Computed values

Within harmonic transition-state theory on r2SCAN+rVV10//rev-vdW-DF2, the reaction Ir(MeCp)(chd)* → Ir(chd)* + (MeCp)* on Ir(211) precovered with 7.7 CO per nm² (1.82 nm² cell, chd: 1,3-cyclohexadiene) (remark: the same calculation in rev-vdW-DF2 missed its lab check on clean surfaces' barriers; an adsorbate's ring lies on the surface, and has nearly left its metal; may be too fast, as any rise to the separated fragments isn't counted) is found to have a log10(k_1/s⁻¹), forward step, T = 200 °C of 11.9, a log10(k_1/s⁻¹), forward step, T = 300 °C of 12.2 and a log10(k_1/s⁻¹), forward step, T = 400 °C of 12.3.
Within harmonic transition-state theory on r2SCAN+rVV10//rev-vdW-DF2, SiHF3* dissociation to SiHF2* + F* at the (100) surface of rhodium (remark: the same calculation in rev-vdW-DF2 missed its lab check on barriers; it probably has a faster way to split; DFT didn't follow the whole path) is found to have a log10(k_1/s⁻¹), forward step, T = 200 °C of 5.6, a log10(k_1/s⁻¹), forward step, T = 300 °C of 6.7, a log10(k_1/s⁻¹), forward step, T = 400 °C of 7.5, a common logarithm of the rate constant of the back reaction in s⁻¹ per site, at 300 °C and unit coverages of 8.6 and a reactive sticking coefficient at 300 °C (log10) of -5.7.
CH3C(CH2)O* dissociation to CH2C(CH2)O* + H* at the (111) surface of platinum was studied in harmonic transition-state theory on RPBE//rev-vdW-DF2, where its log10(k_1/s⁻¹), forward step, T = 200 °C equals 1.9, its log10(k_1/s⁻¹), forward step, T = 300 °C equals 3.7, its log10(k_1/s⁻¹), forward step, T = 400 °C equals 4.9 and its common logarithm of the rate constant of the back reaction in s⁻¹ per site, at 300 °C and unit coverages equals 5.1.
Within harmonic transition-state theory on rev-vdW-DF2, the surface reaction Al(CH3)3(ads) → Al(CH3)2(ads) + CH3(ads) on N(CH3)2-covered Mo(321) (3.6 N(CH3)2 per nm²) (1.11 nm² cell) (remark: this method missed its lab check on clean surfaces' barriers; the layer rearranges into a higher form than its reference, and a lower one may exist; an adsorbed state may be short-lived; it may split as it lands; may be too fast, as any rise to the separated fragments isn't counted) is found to have a log10(k_1/s⁻¹), forward step, T = 200 °C of 12.5, a log10(k_1/s⁻¹), forward step, T = 300 °C of 12.6 and a log10(k_1/s⁻¹), forward step, T = 400 °C of 12.7.
the reaction Zr(CH3)Cp2Cl* + H* → ZrCp2Cl* + CH4* on Al-terminated D023-ZrAl3(110) was studied in harmonic transition-state theory on optB88-vdW//rev-vdW-DF2 (remark: the same calculation in rev-vdW-DF2 missed its lab check on barriers; a lower minimum lies just before the saddle), where its log10 of the forward rate constant in s⁻¹ at 200 °C, per site at unit coverages equals 4.5, its log10 of the forward rate constant in s⁻¹ at 300 °C, per site at unit coverages equals 5.8 and its log10 of the forward rate constant in s⁻¹ at 400 °C, per site at unit coverages equals 6.8.
the reaction Al(N(CH3)2)(acac)* → Al(N(CH3)2)* + acac* on Al/Cu-terminated θ-CuAl2(101) (acac: acetylacetonate) was studied in harmonic transition-state theory on RPBE//rev-vdW-DF2 (remark: DFT didn't follow the whole path), where its log10(k_1/s⁻¹), forward step, T = 200 °C equals 0.7, its log10(k_1/s⁻¹), forward step, T = 300 °C equals 2.9, its log10(k_1/s⁻¹), forward step, T = 400 °C equals 4.5 and its common logarithm of the rate constant of the back reaction in s⁻¹ per site, at 300 °C and unit coverages equals 4.7.
the reaction Ti(cyclo[CCHCHCHCH])* → Ti* + cyclo[CCHCHCHCH]* on Si/Ti-terminated C54-TiSi2(131) (axes a < b < c) was studied in harmonic transition-state theory on r2SCAN+rVV10//rev-vdW-DF2 (remark: the same calculation in rev-vdW-DF2 missed its lab check on barriers; DFT didn't follow the whole path), where its log10(k_1/s⁻¹), forward step, T = 200 °C equals -6.0, its log10(k_1/s⁻¹), forward step, T = 300 °C equals -2.6, its log10(k_1/s⁻¹), forward step, T = 400 °C equals -0.2 and its common logarithm of the rate constant of the back reaction in s⁻¹ per site, at 300 °C and unit coverages equals 2.3.
the surface step SiH3N(CH3)2* → N(CH3)2* + SiH3* on molybdenum/silicon-terminated tetragonal MoSi2(110) was studied in harmonic transition-state theory on RPBE//rev-vdW-DF2, where its log10(k_1/s⁻¹), forward step, T = 200 °C equals 4.4, its log10(k_1/s⁻¹), forward step, T = 300 °C equals 5.8, its log10(k_1/s⁻¹), forward step, T = 400 °C equals 6.8, its common logarithm of the rate constant of the back reaction in s⁻¹ per site, at 300 °C and unit coverages equals 5.1 and its reactive sticking coefficient at 300 °C (log10) equals -7.9.